Calculated properties

## tetragonal Pb2TiNbO6 (lead titanium niobium oxide) (P4/mmm), uniaxially strained by -4.5% along [110], zero transverse strain
DFT (PBEsol) results
DOS near EF (about ±0.2 eV): 0.221 states/eV per atom
uniaxial stress (tension positive): -14.94 GPa

## hexagonal scandium monotelluride (P6_3/mmc)
DFT (PBEsol) results
DOS near EF (about ±0.2 eV): 0.527 states/eV per atom